Calculated properties

InGaZnO4 in a low-density amorphous state at 5.24 g/cm³, O atom (bonded to 2 Ga and 1 Zn; to 1 In, 1 Ga and 1 Zn without the defect; 3.00 Å from the defect) at interstitial H (charge -1; as a hydroxyl; nearest metals Zn at 2.6 Å, In at 2.7 Å, In at 2.7 Å, Ga at 3.0 Å and Ga at 3.3 Å); HSE06 on r²SCAN geometries (remark: such values missed their lab check; a learned potential made the glass; metals trap two of the electrons, and in HSE06 such forms are almost never as stable as charge +1; includes a lasting rearrangement of the glass); ¹⁷O NMR quadrupolar coupling parameter C_Q 6.35 MHz
Mo/Ta3SiN2/Mo trilayer of bcc Mo(110) and approximately 10 Å of Ta3SiN2 quenched from the melt, minimum-energy sample out of 3 small ones, bottom layer first, close-packed directions ∥; r²SCAN + Landauer transport (remark: this method missed its lab check on sharp joins of pure metals; a learned potential made the glass); resistance-area product 3.78 fΩ m²; average probability of electron reflection 81.4 %; Landauer conductance per unit area 0.2154 ×10¹⁵ S/m²